- fcc Al(100) deposited on tetragonal KrF2(112): r²SCAN+rVV10 (remark: this method failed a lab check: work of separation) work of interfacial separation 8.62 J m⁻²